Computed values

tantalum mononitride (TaN) (P-6m2), (10-10) cleavage through a layer of substitutional P on N sites, WC-type crystal split between planes 1.70 Å apart, P at 2.95 per nm² (1 per 4 primitive cells of the plane), no net charge, one half N-terminated and the other Ta-terminated, P found on the Ta-terminated half after relaxation by r²SCAN (remark: r2SCAN probably overstates the clean faces' magnetism) -> net Bader charge of phosphorus -1.16 e, closest P-Ta contact 2.556 angstrom, P height above the topmost host atom 1.13 angstrom
a-InGaZnO (In:Ga:Zn = 5:1:3), O atom (bonded to 3 In and 1 Zn; 3.26 Å from the defect) at interstitial H (charge +1; as a hydroxyl; nearest metals Zn at 2.3 Å, Zn at 2.4 Å, Zn at 2.6 Å, In at 2.8 Å and Zn at 3.0 Å) by r²SCAN (remark: such values missed their lab check; a learned potential made the glass) -> nuclear quadrupole coupling constant C_Q of ¹⁷O -2.50 MHz, electric field gradient asymmetry parameter 0.50
amorphous In-Ga mixed oxide with a molar In-to-Ga ratio of 2:1, O atom (bonded to 3 In and 1 Ga; 3.83 Å from the defect) at interstitial H (charge -1; as H on metal; nearest metals Ga at 1.7 Å, In at 2.2 Å, In at 2.8 Å, Ga at 2.9 Å and Ga at 3.1 Å) by r²SCAN (remark: not checked against measurements; a learned potential made the glass; the structure isn't a minimum in HSE06; usually not the lowest form at this charge; without the cell's charged background, about 0.2 eV higher per unit of positive charge; with the core hole its sign may differ) -> initial-state O 1s binding energy relative to the average for oxygen in the defect-free film -0.29 eV, change in the atom's initial-state O 1s binding energy on introducing the defect -0.36 eV
interstitial hydrogen near the interface between amorphous HfO2 and monolayer WS2, interface 1, 0.4 Å deep in monolayer WS2, binds 1 O when in charge state +1 and 1 Hf when in charge state -1 by r2SCAN+rVV10 (remark: one site in one model; shallow levels aren't counted) -> stable charge state across the band gap of monolayer WS2 1 e